Calculated properties

[transition-state theory on rev-vdW-DF2//r2SCAN+rVV10 (no better than guessing on published processes)] clean Co(0001) surface versus an a-SiO₂ surface with 4.1 OH groups per nm², initial uptake of dicarbonyl(cyclopentadienyl)cobalt with no inhibitor, P_prec = 10 Pa (remark: this method missed its lab check on sticking probabilities; first steps on ideal surfaces, not a film's selectivity; one patch of a glass that a learned potential made; the slab has a lower form; this approach missed its lab check on selectivity; uptake on Co(0001) may be too high; uptake on SiO2 may be too low): lg of the substrate-to-substrate uptake rate ratio, Co(0001) divided by SiO₂, T = 150 °C = 18.4, lg of the substrate-to-substrate uptake rate ratio, Co(0001) divided by SiO₂, T = 250 °C = 15.8, lg of the substrate-to-substrate uptake rate ratio, Co(0001) divided by SiO₂, T = 350 °C = 13.9